DFT results

| Formula | Space group | Case | Functional | Remark | Principal component of A(¹⁷⁷Hf) with the smallest absolute value [MHz] | ¹⁷⁷Hf A-tensor eigenvalue of intermediate magnitude [MHz] | Principal component of A(¹⁷⁷Hf) with the largest absolute value [MHz] |
|---|---|---|---|---|---|---|---|
| monoclinic HfO2 | P21/c | nearest-neighbor C_O–Sc_Hf pair, charge 0, spin 1/2, on the O site with 3 Hf at a mean 2.08 Å, about C1 symmetry, nucleus: Hf with 7 O at 2.03 to 2.23 Å, 3.13 Å from the atom with the most spin | DFT-HSE06 | the isotropic part lacks core polarization | 23.3 | 23.4 | 28.2 |